First-principles data

Sc₂S₃ in Fddd, No. 70 by DFT-HSE06 → lattice constant a 7.417 Å, lattice constant b 10.41 Å, lattice constant c 22.09 Å, density 2.898 g/cm³, mean distance to the nearest neighbour 2.554 Å, shortest distance between two atoms 2.551 Å [measured: density 2.91 g/cm³]
BaSiN₂ in I4̄2d, No. 122 by DFT-HSE06 → lattice constant a 5.509 Å, lattice constant c 7.539 Å, density 5.616 g/cm³, mean distance to the nearest neighbour 2.008 Å, mean distance from Si to its 4 nearest neighbours 1.743 Å